r2SCAN run on Ti2Pt9Zn [#123], neutral titanium vacancy defect (Vac_Ti), 24-atom cell, from the pure elements finished: formation energy = 4.59 eV